Compound	Space group	Method	Calculated bandgap energy [eV]
tetragonal Na8GdGa5Ge6O24(BH4)2	P-4, no. 81	PBE0	6.16
tetragonal intermetallic Nb5WOs2	P-4m2, no. 115	r²SCAN	0.00